DFT results

Calculations on the (001) surface of CoPSe (space group P213) (8.3 Å film) with r²SCAN+rVV10 yield a surface energy of 1.40 J/m². With r²SCAN-L, we obtain for Fe_B in cubic BP (on 1 of 27 sublattice sites) (remark: doubtful: it includes the strain energy of another functional's geometry) a substitution energy of 2.73 eV. With PET-MAD-S 1.6 (machine-learned potential), we obtain for rhombohedral KRbCl₂F₁₂ (space group R3̄) a shear modulus (Hill average) of 10.48 GPa, a Young's modulus (Hill average) of 26.76 GPa, an elastic constant C11 of 37.87 GPa, an elastic constant C12 of 12.12 GPa, an elastic constant C13 of 8.28 GPa and an elastic constant C33 of 46.84 GPa. With optPBE-vdW, we obtain for the (100) surface of In4GeS3 (space group Pmmn) (8.3 Å film) (remark: doubtful: it includes the strain energy of another functional's geometry) a surface energy of 0.38 J/m². With DFT (PBEsol), we obtain for the (10-11) surface of HfNi6Si6 (space group P6/mmm) (11.1 Å film) a density of states within about 0.2 eV of the Fermi level of 0.588 states/eV per atom. With DFT (PBEsol), we obtain for tetragonal AgSrTeBr (space group P4/nmm) a volume of 27.0 Å³ per atom. Calculations on Si substituting for As in LiSeAsS (space group Cm) (1 in 8) with DFT (PBEsol) (remark: doubtful: the cell's symmetry or starting geometry may have kept it from a lower structure) yield a substitution energy of -0.23 eV. With hybrid DFT (HSE06), we obtain for a neutral Mg vacancy in MgAg2Ga5 (space group Pbam) (32-atom cell, from the pure elements) (remark: doubtful: it includes the strain energy of another functional's geometry) a formation energy of 0.37 eV. Calculations on cubic In₂Ni₆C (space group Fm3̄m) with mBEEF yield a density of states within about 0.2 eV of the Fermi level of 0.630 states/eV per atom. With DFT (PBEsol), we obtain for As_S (site 2 of 3) in orthorhombic Ag₂GeSbS₄ (space group Pmn2₁) (on 1 of 16 sublattice sites) (remark: doubtful: the cells may differ in a second way, such as a distortion that only some of them made, so their differences needn't come from the stated change) a density of states within about 0.4 eV of the Fermi level of 0.176 states/eV per atom. With HSE03, we obtain for Pd_Pt in monoclinic Zn₂PtBa₂ (space group C2/m) (on 1 of 6 sublattice sites) a density of states within about 0.4 eV of the Fermi level of 0.588 states/eV per atom. With DFT (r2SCAN), we obtain for N substituting for O (site 2 of 3) in SrHfV2O8 (space group C2/m) (1 in 32) a net spin moment of the cell of 1 μB and a largest spin moment on one atom of 0.602 μB. With hybrid DFT (HSE06), we obtain for Rh_Mg in wurtzite MgTe (space group P6₃mc) (on 1 of 18 sublattice sites) a lattice constant a of 4.565 Å, a lattice constant c of 7.431 Å, a mean distance from the doped site to its 4 nearest neighbours of 2.695 Å and a change in volume per atom of -0.709 %. With MS1, we obtain for a (11-20) film of BaGeAs (about 9 Å thick, with Sb for the outermost As) a work function of 3.22 eV. Calculations on V_Au[0] in rhombohedral BiAuPd₄Mg₂ (space group R3̄m) (32-atom supercell) with DFT (PBEsol) yield a density of states within about 0.4 eV of the Fermi level of 0.415 states/eV per atom. With hybrid DFT (HSE06), we obtain for the orthorhombic NiAsS(100) surface (space group Pca2₁) (slab thickness = 11.2 Å) a work function of 5.29 eV. With optB88-vdW+U, we obtain for W substituting for Cr (site 3 of 3) in Ba5Cr5O14 (space group P-3m1) (1 in 5) (remark: not the ground state) a net spin moment of the cell of 10 μB and a largest spin moment on one atom of 2.882 μB. Calculations on tetragonal Al₃Fe₄Ta (space group P4/mmm) with PET-OMat-S (machine-learned potential) yield a shear modulus (Hill average) of 98.66 GPa, a Young's modulus (Hill average) of 251.1 GPa, an elastic constant C11 of 298.5 GPa, an elastic constant C12 of 127.1 GPa, an elastic constant C13 of 129.2 GPa and an elastic constant C33 of 289.6 GPa. With SG4, we obtain for the orthorhombic Cd₂BeO₃(110) surface (space group Cmc2₁) (slab thickness = 5.0 Å) an electron affinity of 4.00 eV. Calculations on P_S (next to 6 Hf) in hexagonal ZrHfCS (space group P6̄m2) (on 1 of 8 sublattice sites) with hybrid DFT (HSE06) yield a density of states within about 0.4 eV of the Fermi level of 0.157 states/eV per atom. With SevenNet-0 (machine-learned potential), we obtain for Cu4Hg2SnPbSe8 (space group Imm2) a transverse speed of sound in a polycrystal of 1.268 km/s and an elastic Debye temperature of 144.1 K. With hybrid DFT (HSE06), we obtain for triclinic Al₁₁Co₇Ge (space group P1) (middle pair) a density of states within about 0.4 eV of the Fermi level of 0.186 states/eV per atom. Calculations on tetragonal Ga₄Pd₃Y (space group P4/mmm) with mBEEF yield a density of states within about 0.4 eV of the Fermi level of 0.455 states/eV per atom. Calculations on P_Se (next to 2 Sc and 4 Y) in tetragonal ScYSe₂ (space group P4/mmm) (on 1 of 16 sublattice sites) with DFT (LDA) (remark: doubtful: it includes the strain energy of another functional's geometry) yield a substitution energy of -0.17 eV.